DFT results

rhombohedral MoSbO5 in R-3m / r²SCAN+rVV10 (remark: the magnetic order is undecided) / magnetic moment 0.00 μB per atom
orthorhombic Cr4CH2 in Pbam / DFT-r2SCAN / magnetic moment 0.00 μB per atom